Calculations on InSbSe2 in P4/mmm with PBEsol (remark: without LO-TO splitting) yield a top zone-centre optical mode of 140 cm^-1. With TM, we obtain for L12 Pt3Ni in Pm-3m (remark: doubtful) a net magnetic moment μ of 0.35 Bohr magnetons per atom. Calculations on L12 Ni3Au with MS-PBEl yield a ΔH_f of 0.07 eV atom⁻¹. Calculations on PtTa in Cmcm (under biaxial strain of +3% in the (010) plane, other dimensions fixed) with PBEsol yield a lowest optical phonon frequency at Γ (imaginary shown as negative) of 69.74 cm^-1.